First-principles data

Task: estimate the LAK on r²SCAN geometries result for tellurium-doped 4H-SiC (P6_3mc) containing 1.0×10²¹ cm⁻³ of substitutional Te_Si (2.08% of that sublattice) (neutral dopant in a periodic supercell, hexagonal site with 4 C neighbors, undoped r2SCAN lattice parameters, 3m site symmetry, without SOC) (remark: not checked against measurements; another form is close in energy, and other methods may prefer it).
Answer: mean energy of the Te s level in the conduction band (above the valence band edge) 3.49 eV, bottom of the Te s level in the conduction band (above the valence band edge) 3.39 eV, top of the Te s level in the conduction band (above the valence band edge) 3.63 eV, filling of the Te s level in the conduction band 0.0 % and share on Te of the Te s level in the conduction band 31 %